DFT results

ScS4 (P4/mcc) / WC / heat of formation -0.87 eV per atom
tetragonal Fe$_4$Ir$_2$GaSn (P$\bar{4}$m2) / DFT (r2SCAN) / heat of formation -0.14 eV per atom
trigonal NdAlSi$_2$ (P$\bar{3}$m1) / MACE-MPA-0 (machine-learned potential) / heat of formation -0.48 eV per atom
monoclinic MnRuSi (Cm) / DFT (r2SCAN) (remark: doubtful) / heat of formation -0.46 eV per atom
monoclinic Al$_4$S$_3$Se$_2$Te (Cm) / rev-vdW-DF2 / heat of formation -0.88 eV per atom
Ba2HfOS3 (Immm) / hybrid DFT (HSE06) / heat of formation -2.48 eV per atom
orthorhombic Cr$_2$WCo$_5$ (Cmmm) / DFT-PBEsol / heat of formation 0.05 eV per atom
Mg2Cu (P4/mmm) / DFT (r2SCAN) / heat of formation 0.05 eV per atom [measured: Mg2Cu (orthorhombic, Fddd): formation enthalpy -29.5 kJ/mol (298 K)]
rhombohedral GdHfN$_2$ (R$\bar{3}$m) / DFT (r2SCAN) / heat of formation -1.98 eV per atom
monoclinic La$_2$W$_2$C$_3$ (C2/m) / SevenNet-l3i5 (machine-learned potential) / heat of formation -0.26 eV per atom
orthorhombic Pb$_3$HgS$_4$ (Pmm2) / MS0 (remark: doubtful: it includes the strain energy of another functional's geometry) / heat of formation -0.34 eV per atom
cubic Sc$_4$NO$_3$ (Pm$\bar{3}$m) / DFT-PBEsol / heat of formation -2.87 eV per atom
orthorhombic WMn$_2$AlB$_4$ (Pmmm) / BEEF-vdW / heat of formation -0.37 eV per atom
C6H8N2O2Te (P21/c) / DFT (LDA) (remark: doubtful: it includes the strain energy of another functional's geometry) / heat of formation -0.21 eV per atom
orthorhombic Sc$_6$Co$_2$Ru$_3$ (Immm) / SevenNet-l3i5 (machine-learned potential) / heat of formation -0.44 eV per atom
rhombohedral ScSbSeTe$_2$ (R3m) / rVV10 / heat of formation -0.76 eV per atom
orthorhombic YGe$_3$ (Cmcm) / DFT (r2SCAN) / heat of formation -0.48 eV per atom
Zr2AgAuIn4 (Amm2) / hybrid DFT (HSE06) / heat of formation -0.28 eV per atom
rhombohedral BiSc$_3$O$_6$ (R$\bar{3}$) / DFT (r2SCAN) / heat of formation -3.10 eV per atom
PbCdSnS3 (P3m1) / DFT (r2SCAN) / heat of formation -0.59 eV per atom
tetragonal WRu$_3$CoSi$_5$ (P4mm) / mBEEF (remark: doubtful: it includes the strain energy of another functional's geometry) / heat of formation -0.42 eV per atom
trigonal Fe$_2$Ga (P$\bar{3}$m1) / revTPSS (remark: doubtful: it includes the strain energy of another functional's geometry) / heat of formation -0.17 eV per atom
trigonal Ge3 S1 Se4 Te1 (P3m1) / r2SCAN+D3(BJ) / heat of formation -0.13 eV per atom
monoclinic Fe$_3$Si$_4$ (C2/m), ferromagnetic configuration / SCAN (remark: doubtful: it includes the strain energy of another functional's geometry) / heat of formation -0.15 eV per atom
trigonal RbNaPb$_2$Bi$_2$ (P3m1) / DFT (LDA) (remark: doubtful: it includes the strain energy of another functional's geometry) / heat of formation -0.22 eV per atom
orthorhombic Ir$_2$PtNiSi$_4$ (Amm2) / DFT-PBEsol / heat of formation -0.62 eV per atom
tetragonal MgRuNi$_2$C (P4/mmm) / DFT (r2SCAN) / heat of formation -0.13 eV per atom
trigonal Ti$_3$Mo$_3$CN$_2$ (P31m) / r2SCAN+D3(BJ)-ATM / heat of formation -0.85 eV per atom
hexagonal TiBi (P6$_3$/mmc), initialized in the P63/mmc phase / hybrid DFT (HSE06) (remark: doubtful: it includes the strain energy of another functional's geometry) / heat of formation -0.07 eV per atom
trigonal Ba$_3$CaHf$_2$S$_8$ (P$\bar{3}$m1) / hybrid DFT (HSE06) / heat of formation -1.95 eV per atom
rhombohedral NaLi$_2$Rh$_3$S$_6$ (R$\bar{3}$) / DFT (r2SCAN) / heat of formation -0.97 eV per atom
tetragonal Mg$_2$SiO$_4$ (I4/mmm) / TM / heat of formation -2.60 eV per atom [measured: Mg2SiO4 (Pnma): formation enthalpy -2176.9 kJ/mol (single crystal, 298.15 K, HF solution calorimetry)]